crystal, space group, method, remark, highest-frequency Γ mode without LO–TO splitting [cm-1]
TaIrSi, F-43m, PBEsol, without LO-TO splitting, 288